Q: What does GGA-PBEsol give for Au_Pb in tetragonal PbSe₂ in I4/mcm (on 1 of 8 sublattice sites) (remark: doubtful)?
A: The substitutional energy is 1.8 eV.

Task: estimate the HSE result for Pb_Al in rhombohedral Mo₃Co₃Al₂ in R32 (on 1 of 8 sublattice sites) (remark: doubtful: it includes the strain energy of another functional's geometry).
Answer: substitutional energy 2.3 eV

Q: What does LDA give for Cl_O (site 3 of 3) in monoclinic Sc₃NO₃ in P2₁/m (on 1 of 12 sublattice sites) (remark: doubtful: it includes the strain energy of another functional's geometry)?
A: The substitutional energy is 4.4 eV.

Task: estimate the r²SCAN+D3(BJ)-ATM+SOC result for Cd_Ga (next to 1 Ga and 3 S) in rhombohedral InGa₃Se₃S in R3m (on 1 of 12 sublattice sites) (remark: doubtful: it includes the strain energy of another functional's geometry).
Answer: substitutional energy 0.9 eV

Q: What does GGA-PBEsol give for P substituting for Te in NiAs-type MgTe in P63/mmc (1 in 24)?
A: The substitutional energy is 1.5 eV.

Task: estimate the PET-OMat-S (machine-learned potential) result for Re_Fe in cubic Be₄FeSi in F4̄3m (on 1 of 8 sublattice sites).
Answer: substitutional energy 0.5 eV

Task: estimate the LDA result for Te_P (9-fold site) in trigonal TiIrP in P31m (on 1 of 9 sublattice sites) (remark: doubtful: it includes the strain energy of another functional's geometry).
Answer: substitutional energy 3.4 eV

Q: What does HSE give for Hg_Ag in cubic NaAg₃TiTe₄ in P4̄3m (on 1 of 12 sublattice sites)?
A: The substitutional energy is 0.7 eV.

Task: estimate the SOGGA11 result for Cu substituting for Ni in MgNiO2 in Pmmm (1 in 8) (remark: doubtful: it includes the strain energy of another functional's geometry).
Answer: substitutional energy 0.6 eV

Task: estimate the r²SCAN result for Nb substituting for Ta (next to 12 Co and 4 Ta) in TiTa3Co8 in P-4m2 (1 in 6).
Answer: substitutional energy 0.1 eV

Q: What does r²SCAN give for Mn_Ir in tetragonal IrNi₂Zn₄ in I4/mmm (on 1 of 4 sublattice sites)?
A: The substitutional energy is 1.3 eV.

Q: What does HSE give for Cd_Sn in tetragonal Ag₆SnSb in P4/mmm (on 1 of 4 sublattice sites) (remark: doubtful)?
A: The substitutional energy is -0.1 eV.

Task: estimate the LDA result for Br_S in rhombohedral β-CuCNS (on 1 of 8 sublattice sites) (remark: doubtful: it includes the strain energy of another functional's geometry).
Answer: substitutional energy 3.3 eV

Task: estimate the HSE result for Ni_Mn (site 2 of 2) in hexagonal Mn₆GaGe in P6̄m2 (on 1 of 18 sublattice sites) (remark: doubtful: it includes the strain energy of another functional's geometry).
Answer: substitutional energy -2.9 eV

Q: What does HSE give for Se_S in monoclinic Y₆ZnTe₃S₂ in C2/m (on 1 of 6 sublattice sites)?
A: The substitutional energy is 0.3 eV.

Q: What does r²SCAN give for Hf_Y in trigonal YScPt in P31m (on 1 of 9 sublattice sites)?
A: The substitutional energy is 0.6 eV.